Calculated properties

[r²SCAN] TiTa2Mo (F-43m), (210)-oriented surface: E_vac − EF = 4.0 eV
[r²SCAN+rVV10] BaZnBiAs (I4/mmm), (114) surface: E_vac − EF = 3.2 eV
[r²SCAN] Mn4Co3 (R-3), (10-11)-oriented surface: E_vac − EF = 4.0 eV
[r²SCAN] HfCu2P2 (P-3m1), (10-12)-oriented surface: E_vac − EF = 4.4 eV